Simulation summary

[LDA (VWN)] V₈Pt, (101) slab, thickness ≈ 11 Å, indexed as {310} in the underlying cubic cell: density of states within about 0.2 eV of the Fermi level = 1.124 states/eV per atom
[r2SCAN] In₅GaP₅As (Pmm2), neutral P vacancy (site 4 of 5), calculated in a cell of 24 atoms (remark: doubtful: the moment doesn't fit the electron count, so bands are partly filled on this k-mesh): net spin moment of the cell = 0.852 μB, largest spin moment on one atom = 0.104 μB
[PET-OMat-S+D3(BJ) (machine-learned potential)] RbTlCdSe₂ (C2/m): energy of formation = -0.71 eV per atom
[PBEsol] Cs₂BiF₆ (P-3m1), (10-10) surface plane, d_slab = 22.4 Å: surface energy = 0.13 J/m²
[SCAN+rVV10] TiCoSi (P31m), Lu substituting for Ti, 1 in 9: density of states within about 0.4 eV of the Fermi level = 0.614 states/eV per atom
[r2SCAN] Hf₂Zr₂VSe₁₀ (C2/m), two-dimensional crystal, 1L nanosheet: net moment = 0.08 μB per atom
[PET-MAD-S 1.6+D3(BJ) (machine-learned potential)] CuInSSe (I212121), Zn substituting for Cu, 1 in 8: substitution energy = -0.41 eV
[r2SCAN+D3(BJ)] Rh4Zn3Sb (I4/mmm), (100) surface, 6.5 Å film: surface energy = 1.99 J/m²